Calculated properties

amorphous phase of In-Ga-Zn-O with 2:3:1 cation stoichiometry, In atom (bonded to 5 O at 2.04 to 2.43 Å), defect-free quenched configuration #5 by r2SCAN meta-GGA (remark: such values missed their lab check, which had only other elements; a learned potential made the glass) => nuclear quadrupole interaction constant C_Q(¹¹⁵In) 246 MHz, asymmetry η$_Q$ of the quadrupole coupling tensor 0.33
amorphous In-Ga-Zn oxide (In:Ga:Zn = 4:1:1), In atom (bonded to 5 O; 3.96 Å from the defect) at interstitial H (charge -1; as H on metal; nearest metals Ga at 1.6 Å, Zn at 1.8 Å, In at 2.5 Å, Zn at 2.7 Å and Ga at 3.1 Å) by HSE06 on r2SCAN geometries (remark: such values missed their lab check, which had only other elements; a learned potential made the glass; usually not the lowest form at this charge; includes a lasting rearrangement of the glass) => nuclear quadrupole interaction constant C_Q(¹¹⁵In) 263 MHz
a-InZnO (In:Zn = 1:2), In atom (bonded to 6 O; 2.18 Å from the defect) at an O vacancy holding one H (charge +1; as H on metal; the missing O was bonded to 2 In and 2 Zn; nearest metals Zn at 1.9 Å, In at 2.1 Å, In at 2.2 Å, Zn at 2.7 Å and Zn at 3.4 Å) by LAK on r2SCAN geometries (remark: such values missed their lab check, which had only other elements; a learned potential made the glass; includes a lasting rearrangement of the glass) => nuclear quadrupole interaction constant C_Q(¹¹⁵In) 167 MHz
a-InZnO (In:Zn = 5:1), In atom (bonded to 6 O; 3.51 Å from the defect) at interstitial H (charge -1; as a hydroxyl; nearest metals Zn at 2.6 Å, In at 2.6 Å, In at 2.7 Å, In at 2.8 Å and In at 2.8 Å) by HSE06 on r2SCAN geometries (remark: such values missed their lab check, which had only other elements; a learned potential made the glass; it may ionize in a larger cell; metals trap two of the electrons, and in HSE06 such forms are almost never as stable as charge +1; includes a lasting rearrangement of the glass) => nuclear quadrupole interaction constant C_Q(¹¹⁵In) -121 MHz
amorphous In-Ga-Zn oxide (In:Ga:Zn = 1:2:1), In atom (bonded to 6 O; 3.60 Å from the defect) at interstitial H (charge -1; as H on metal; nearest metals In at 1.7 Å, Ga at 2.5 Å, Ga at 3.1 Å, Ga at 3.1 Å and In at 3.2 Å) by r2SCAN meta-GGA (remark: such values missed their lab check, which had only other elements; a learned potential made the glass; usually not the lowest form at this charge) => nuclear quadrupole interaction constant C_Q(¹¹⁵In) 245 MHz, asymmetry η$_Q$ of the quadrupole coupling tensor 0.58
a-InZnO (In:Zn = 1:1), In atom (bonded to 6 O; 3.33 Å from the defect) at interstitial H (charge -1; as H on metal; nearest metals Zn at 1.6 Å, Zn at 1.7 Å, In at 3.3 Å, Zn at 3.5 Å and In at 3.6 Å) by LAK on r2SCAN geometries (remark: such values missed their lab check, which had only other elements; a learned potential made the glass; usually not the lowest form at this charge; the sign means little, as η is near 1) => nuclear quadrupole interaction constant C_Q(¹¹⁵In) 206 MHz
amorphous phase of In-Ga-Zn-O with 3:1:1 cation stoichiometry, In atom (bonded to 6 O; 3.85 Å from the defect) at an O vacancy holding one H (charge +1; as H on metal; the missing O was bonded to 2 In and 2 Zn; nearest metals Zn at 1.7 Å, Zn at 1.8 Å, In at 2.5 Å, In at 2.7 Å and Zn at 3.6 Å) by LAK on r2SCAN geometries (remark: such values missed their lab check, which had only other elements; a learned potential made the glass) => nuclear quadrupole interaction constant C_Q(¹¹⁵In) 146 MHz
amorphous phase of In-Ga-Zn-O with 3:1:2 cation stoichiometry, In atom (bonded to 5 O; 2.58 Å from the defect) at an O vacancy (charge +2; the missing O was bonded to 3 In; nearest metals In at 2.5 Å, In at 2.6 Å, In at 3.0 Å, Zn at 3.2 Å and Zn at 3.4 Å) by r2SCAN meta-GGA (remark: such values missed their lab check, which had only other elements; a learned potential made the glass) => nuclear quadrupole interaction constant C_Q(¹¹⁵In) -190 MHz, asymmetry η$_Q$ of the quadrupole coupling tensor 0.51
amorphous phase of In-Ga-Zn-O with 3:2:1 cation stoichiometry, In atom (bonded to 5 O at 2.05 to 2.33 Å), defect-free quenched configuration #5 by r2SCAN meta-GGA (remark: such values missed their lab check, which had only other elements; a learned potential made the glass) => nuclear quadrupole interaction constant C_Q(¹¹⁵In) -315 MHz, asymmetry η$_Q$ of the quadrupole coupling tensor 0.16
a-InZnO (In:Zn = 2:1), In atom (bonded to 6 O; 2.74 Å from the defect) at an O vacancy holding two H (charge +2; as one H on metal and a hydroxyl; the missing O was bonded to 2 In and 2 Zn; nearest metals Zn at 2.2 Å, In at 2.2 Å, Zn at 2.3 Å, In at 2.6 Å and In at 2.9 Å) by LAK on r2SCAN geometries (remark: such values missed their lab check, which had only other elements; a learned potential made the glass; includes a lasting rearrangement of the glass; the sign means little, as η is near 1) => nuclear quadrupole interaction constant C_Q(¹¹⁵In) -202 MHz
amorphous phase of In-Ga-Zn-O with 2:1:3 cation stoichiometry, In atom (neighbours O at 2.10, 2.16, 2.19 and 2.20 Å; H at 1.80 Å; nearest metal Zn at 3.10 Å; 1.8 Å from the defect) at an O vacancy with one H 3.7 Å away (charge +1; as H on metal; the missing O was bonded to 3 In and 2 Zn; the metals nearest to the vacant site are Zn at 2.2 Å, In at 2.2 Å, In at 2.3 Å, In at 2.5 Å and Zn at 2.5 Å) by LAK on r2SCAN geometries (remark: such values missed their lab check, which had only other elements; a learned potential made the glass; the sign means little, as η is near 1) => nuclear quadrupole interaction constant C_Q(¹¹⁵In) -228 MHz, asymmetry η$_Q$ of the quadrupole coupling tensor 0.96
a-InGaO (In:Ga = 3:1), In atom (bonded to 6 O; 2.68 Å from the defect) at interstitial H (charge -1; as a hydroxyl; nearest metals In at 2.6 Å, In at 2.6 Å, In at 2.7 Å, In at 2.7 Å and In at 3.1 Å) by r2SCAN meta-GGA (remark: such values missed their lab check, which had only other elements; a learned potential made the glass; metals trap two of the electrons, and in HSE06 such forms are almost never as stable as charge +1; includes a lasting rearrangement of the glass) => nuclear quadrupole interaction constant C_Q(¹¹⁵In) 213 MHz, asymmetry η$_Q$ of the quadrupole coupling tensor 0.58
amorphous In-Ga oxide (In:Ga = 2:1), In atom (with a share of the trapped electrons; neighbours O at 2.12, 2.25, 2.27 and 2.29 Å; nearest metal Ga at 2.75 Å; 1.97 Å from the defect) at an O vacancy holding one H (charge -1; as H on metal; the missing O was bonded to 2 In and 1 Ga; nearest metals Ga at 1.5 Å, In at 2.0 Å, In at 2.6 Å, In at 3.2 Å and Ga at 3.2 Å) by r2SCAN meta-GGA (remark: such values missed their lab check, which had only other elements; a learned potential made the glass; it may ionize in a larger cell; metals trap two of the electrons, and in HSE06 such forms are almost never as stable as charge +1) => nuclear quadrupole interaction constant C_Q(¹¹⁵In) -117 MHz, asymmetry η$_Q$ of the quadrupole coupling tensor 0.40
amorphous phase of In-Ga-Zn-O with 10:1:1 cation stoichiometry, In atom (bonded to 5 O; to 6 O without the defect; 2.96 Å from the defect) at interstitial H (charge -1; as a hydroxyl; nearest metals In at 2.3 Å, Zn at 2.4 Å, In at 2.5 Å, In at 2.7 Å and In at 2.9 Å) by r2SCAN meta-GGA (remark: such values missed their lab check, which had only other elements; a learned potential made the glass; it may ionize in a larger cell; metals trap two of the electrons, and in HSE06 such forms are almost never as stable as charge +1; includes a lasting rearrangement of the glass) => nuclear quadrupole interaction constant C_Q(¹¹⁵In) 136 MHz, asymmetry η$_Q$ of the quadrupole coupling tensor 0.77
amorphous In-Ga-Zn oxide (In:Ga:Zn = 5:1:3), In atom (bonded to 5 O and 1 H; to 6 O without the defect; 2.04 Å from the defect) at an O vacancy holding one H (charge +1; as H on metal; the missing O was bonded to 4 In; nearest metals In at 2.0 Å, In at 2.0 Å, In at 2.3 Å, In at 3.6 Å and In at 3.6 Å) by HSE06 on r2SCAN geometries (remark: such values missed their lab check, which had only other elements; a learned potential made the glass) => nuclear quadrupole interaction constant C_Q(¹¹⁵In) -182 MHz
amorphous In-Ga oxide (In:Ga = 1:2), In atom (bonded to 6 O; to 5 O without the defect; 2.80 Å from the defect) at interstitial H (charge -1; as a hydroxyl; nearest metals Ga at 2.4 Å, Ga at 2.5 Å, Ga at 2.6 Å, Ga at 2.6 Å and In at 2.8 Å) by HSE06 on r2SCAN geometries (remark: such values missed their lab check, which had only other elements; a learned potential made the glass; metals trap two of the electrons, and in HSE06 such forms are almost never as stable as charge +1; includes a lasting rearrangement of the glass; the sign means little, as η is near 1) => nuclear quadrupole interaction constant C_Q(¹¹⁵In) -249 MHz
amorphous In2O3, In atom (bonded to 5 O; 2.92 Å from the defect) at an O vacancy with one H 3.8 Å away (charge -1; as H on metal; the missing O was bonded to 3 In; the metals nearest to the vacant site are In at 1.8 Å, In at 1.9 Å, In at 2.2 Å, In at 3.5 Å and In at 3.5 Å) by HSE06 on r2SCAN geometries (remark: such values missed their lab check, which had only other elements; a learned potential made the glass; it may ionize in a larger cell; metals trap two of the electrons, and in HSE06 such forms are almost never as stable as charge +1) => nuclear quadrupole interaction constant C_Q(¹¹⁵In) -257 MHz
amorphous phase of In-Ga-Zn-O with 2:1:2 cation stoichiometry, In atom (bonded to 4 O at 1.99 to 2.10 Å), defect-free quenched configuration #6 by HSE06 on r2SCAN geometries (remark: such values missed their lab check, which had only other elements; a learned potential made the glass; the sign means little, as η is near 1) => nuclear quadrupole interaction constant C_Q(¹¹⁵In) -242 MHz
InGaZnO$_4$ (amorphous, quench rate = 270 K/ps), In atom (with a share of the trapped electrons; neighbours O at 2.10, 2.13, 2.26 and 2.47 Å; nearest metal In at 2.75 Å; 2.95 Å from the defect) at interstitial H (charge -1; as a hydroxyl; nearest metals Zn at 2.3 Å, Zn at 2.4 Å, In at 3.0 Å, Ga at 3.0 Å and In at 3.0 Å) by r2SCAN meta-GGA (remark: such values missed their lab check, which had only other elements; a learned potential made the glass; metals trap two of the electrons, and in HSE06 such forms are almost never as stable as charge +1) => nuclear quadrupole interaction constant C_Q(¹¹⁵In) -352 MHz, asymmetry η$_Q$ of the quadrupole coupling tensor 0.65
amorphous In-Ga-Zn oxide (In:Ga:Zn = 1:4:1), In atom (with a share of the trapped electrons; neighbours O at 2.14, 2.17, 2.20, 2.27 and 2.49 Å; nearest metal Ga at 2.68 Å; 2.75 Å from the defect) at interstitial H (charge -1; as a hydroxyl; nearest metals Ga at 2.5 Å, In at 2.7 Å, In at 2.8 Å, In at 3.2 Å and Ga at 3.2 Å) by HSE06 on r2SCAN geometries (remark: such values missed their lab check, which had only other elements; a learned potential made the glass; metals trap two of the electrons, and in HSE06 such forms are almost never as stable as charge +1) => nuclear quadrupole interaction constant C_Q(¹¹⁵In) 141 MHz, asymmetry η$_Q$ of the quadrupole coupling tensor 0.69
a-InGaO (In:Ga = 1:1), In atom (bonded to 6 O at 2.10 to 2.40 Å), defect-free quenched configuration #7 by r2SCAN meta-GGA (remark: such values missed their lab check, which had only other elements; a learned potential made the glass) => nuclear quadrupole interaction constant C_Q(¹¹⁵In) -144 MHz, asymmetry η$_Q$ of the quadrupole coupling tensor 0.44
amorphous phase of In-Ga-Zn-O with 1:1:4 cation stoichiometry, In atom (bonded to 5 O; 3.68 Å from the defect) at an O vacancy holding one H (charge -1; as H on metal; the missing O was bonded to 1 Ga and 2 Zn; nearest metals Ga at 1.6 Å, Zn at 1.7 Å, Zn at 2.3 Å, Zn at 3.1 Å and Zn at 3.2 Å) by HSE06 on r2SCAN geometries (remark: such values missed their lab check, which had only other elements; a learned potential made the glass; metals trap two of the electrons, and in HSE06 such forms are almost never as stable as charge +1) => nuclear quadrupole interaction constant C_Q(¹¹⁵In) -286 MHz
amorphous In-Ga oxide (In:Ga = 1:5), In atom (bonded to 6 O; to 5 O without the defect; 2.49 Å from the defect) at an O vacancy (charge +2; the missing O was bonded to 1 In and 2 Ga; nearest metals Ga at 2.1 Å, Ga at 2.4 Å, In at 2.5 Å, Ga at 3.6 Å and Ga at 3.6 Å) by HSE06 on r2SCAN geometries (remark: such values missed their lab check, which had only other elements; a learned potential made the glass; includes a lasting rearrangement of the glass) => nuclear quadrupole interaction constant C_Q(¹¹⁵In) -291 MHz
amorphous In-Ga-Zn oxide (In:Ga:Zn = 5:1:6), In atom (bonded to 5 O; 3.96 Å from the defect) at an O vacancy (charge 0; the missing O was bonded to 1 In, 1 Ga and 2 Zn; nearest metals Ga at 1.4 Å, Zn at 1.6 Å, Zn at 1.7 Å, In at 2.7 Å and Zn at 3.3 Å) by r2SCAN meta-GGA (remark: such values missed their lab check, which had only other elements; a learned potential made the glass) => nuclear quadrupole interaction constant C_Q(¹¹⁵In) -263 MHz, asymmetry η$_Q$ of the quadrupole coupling tensor 0.66